Computed values

| Compound | Symmetry | Case | Theory | Remark | Isotropic ²⁷Al hyperfine coupling a [MHz] | Axial ²⁷Al hyperfine coupling b (A∥ = a + 2b) [MHz] |
|---|---|---|---|---|---|---|
| θ-Al2O3 | No. 12 | aluminum–oxygen divacancy, charge -2, spin 1/2, on the Al site with 4 O at a mean 1.77 Å and the O site with 3 Al at a mean 1.83 Å, about Cs symmetry, nucleus: Al with 6 O at 1.81 to 2.08 Å, part of the defect, 7.56 Å from the atom with the most spin | PBEsol on HSE06 geometries | the isotropic part lacks core polarization | 0.83 | 0.05 |
| wurtzite AlN | - | defect pair of substitutional germanium on the aluminum site and substitutional silicon on the aluminum site, charge +1, spin 1/2, about Cs symmetry, nucleus: Al with 4 N at 1.88 to 1.90 Å, 6.21 Å from the atom with the most spin, mean of 2 alike | r²SCAN on HSE06 geometries | this charge is never the stable one; rough, as it's sensitive to the k-mesh; the isotropic part lacks core polarization | 10.3 | 0.20 |